Simulation summary

Q: What does RPBE give for a single Mo adatom on Cu(111) with 0.25 ML Pt substituted into the top layer (remark: not checked against measurements; the added element's arrangement is assumed)?
A: The hopping diffusion barrier in the easiest direction is 0.259 eV.